Simulation summary

| Formula | Space group | System | Functional | Remark | Surface energy σ [J m⁻²] |
|---|---|---|---|---|---|
| NbPtAl | F-43m, cubic | (100) surface plane | r2SCAN | may be polar | 2.5 |